When a Cu atom occupying a Mg lattice site (CuMg) in trigonal Sr2MgH6 (space group P-3m1, No. 164) (in equilibrium with the host's decomposition products) is calculated with r2SCAN with HSE06 band edges (remark: further charges may be stable), the formation energy (charge +3, Fermi level at VBM) is -1.32 eV, the formation energy (charge +2, Fermi level at VBM) is -0.58 eV, the formation energy (charge +1, Fermi level at VBM) is 0.24 eV, the formation energy (charge 0, Fermi level at VBM) is 2.30 eV and the formation energy (charge -1, Fermi level at VBM) is 4.23 eV. We ran r2SCAN+rVV10 with HSE06 band edges on a Zr atom occupying a Tb lattice site (ZrTb) in trigonal Tb2SiCl2 (space group P-3m1, No. 164) (at the allowed chemical potentials that minimize its formation energy) and found that its formation energy (charge +1, Fermi level at VBM) is 0.92 eV and its formation energy (charge 0, Fermi level at VBM) is 1.10 eV. We ran r2SCAN+rVV10 with HSE06 band edges on interstitial H in tetragonal BiOCl (space group P4/nmm) (in the growth that favours it most) and found that its formation energy (charge +1, Fermi level at VBM) is -1.00 eV and its formation energy (charge -1, Fermi level at VBM) is 5.58 eV. We ran r2SCAN with HSE06 band edges on a Sn-site vacancy (VSn) in Heusler Ru2TiSn (space group Fm-3m, No. 225) (at the allowed chemical potentials that minimize its formation energy) (remark: further charges may be stable) and found that its formation energy (charge -4, Fermi level at VBM) is 2.21 eV.